When the reaction Ru(tmm)(CO)3 → Ru(tmm)(CO)2* + CO (Ru(tmm)(CO)3 = tricarbonyl(trimethylenemethane)ruthenium) at a full inhibitor layer of aniline (bound by aniline → aniline*; 3.3 per nm²), less one molecule per cell, on amorphous HfO2 slab terminated by 6.7 F per nm² (A = 1.19 nm² per cell) is calculated with r2SCAN+rVV10 (remark: not checked against measurements; one patch of a glass that a learned potential made; the slab has a lower form), the E_TS relative to the separated reactants is 1.22 eV, the activation energy E_a referenced to the adsorbed state is 1.96 eV, the change in transition-state energy on inhibition, inhibited minus uninhibited, most favourable site on each surface is 0.59 eV, the reaction energy from the separated reactants to the adsorbed products is 0.87 eV and the energy of the separated products relative to the separated reactants is 1.19 eV.